First-principles data

We ran LDA (VWN) on FeCo$_{2}$Ni$_{4}$ in Cm and found that its near-Fermi-level density of states (DOS, window half-width ≈ 0.4 eV) is 1.256 states/eV per atom, its spin polarization near the Fermi level is -54.06 % and its largest local magnetic moment (spin contribution) is 2.343 Bohr magnetons. We ran PET-OMat-S (machine-learned potential) on Sr$_{4}$AgPtPd$_{6}$Al$_{8}$ in I-42m and found that its V/N is 20.7 Å^3/atom.